- Zr2VW3Si3 (space group Amm2): PBE (remark: doubtful: it includes the strain energy of another functional's geometry) E_mix (ref. ZrWSi and VWSi, both P6̄2m) 28.52 meV per atom